With DFT-PBEsol, we obtain for fcc Cu Σ11 (113)[1-10] symmetric tilt grain boundary containing Ni solute (area per solute atom of 0.85 nm²) (remark: only its sign in r2SCAN was checked against measurements) a Rice-Wang change in work of separation per solute atom, solute at its most stable site on either fracture surface (negative if embrittling) of -0.03 eV.
Calculations on Ta at the (11-22)[1-100] symmetric tilt grain boundary in hcp Ru (one solute atom per 0.95 nm²) with DFT-PBEsol (remark: only its sign in r2SCAN was checked against measurements) yield a Rice-Wang change in work of separation per solute atom, solute at its most stable site on either fracture surface (negative if embrittling) of -0.02 eV.